Calculated properties

crystal & space group & functional & excess of the least direct gap over the band gap by DD-r2SCANH [eV] \\
\hline
rhombohedral BaO & R$\bar{3}$, #148 & DD-r²SCANH with spin-orbit coupling & 0.47 \\